{"formula": "chalcopyrite MgSiAs2", "case": "neutral Si antisite on the Mg site, 32-atom cell, from the pure elements", "xc": "LAK", "remark": "doubtful: it includes the strain energy of another functional's geometry", "defect formation enthalpy ΔHf [eV]": 3.3}
{"formula": "hawleyite (CdS)", "xc": "PET-OMat-S (machine-learned potential)", "longitudinal sound speed in the polycrystalline material [km/s]": 4.128, "shear sound speed (polycrystalline) [km/s]": 2.010, "elastic Debye temperature θD [K]": 226.4, "observed": "CdS (P63mc): longitudinal speed of sound = 4.47 km/s, transverse speed of sound = 1.79 km/s, Debye temperature = 216 K (calorimetric, low-temperature limit, T = 0; Mn impurity present)"}